α-cristobalite SiO₂(101) surface with 4.9 single silanol groups per nm², band of the antisymmetric deformation of CH3 bonded to O (6 modes per cell) at the reacting site before the step O-Hf(OMe)3* + H2O → O-Hf(OH)(OMe)2* + MeOH (earlier: Hf(OMe)4 monomer binds at O-H and loses OMe as MeOH), 1.6 nm² supercell; rev-vdW-DF2 (remark: such values missed their lab check in r2SCAN+rVV10); harmonic band position averaged over modes with intensities as weights 1442 cm^-1